Calculated properties

Calculations on Cs2NaCdF6 in Fm-3m with N12 (remark: doubtful: the average over energy may be far from the value at the Fermi level itself, and can even change the other way) yield a density of states N(E) averaged over approximately E<sub>F</sub> ± 0.2 eV of 0.893 states/eV per atom. Calculations on CdAgCuSiS<sub>2</sub>Te<sub>2</sub> in C2 with LDA yield a highest Gamma-point phonon wavenumber of the calculated cell of 444.8 cm-1. With PBEsol, we obtain for Pd<sub>2</sub>YB<sub>2</sub>C in I4/mmm a basal-plane ρ<sub>e</sub>-ph at 300 K of 55.48 μΩ·cm, a c-axis resistivity due to electron-phonon scattering at 300 K of 50.20 μΩ·cm, an electron-phonon coupling constant λ of 1.671 and an electron mean free path at 300 K of 2.691 nm. With HSE06, we obtain for Cs4Cd2SeS3 in Cm a theoretical density of 4.243 g/cm^3, an average nearest-neighbor distance ⟨d<sub>NN</sub>⟩ of 2.986 Å, a lattice parameter a of 15.84 Å, a lattice constant b of 6.848 Å, a unit cell dimension c of 7.553 Å and a conventional unit cell angle β of 117.1 degrees.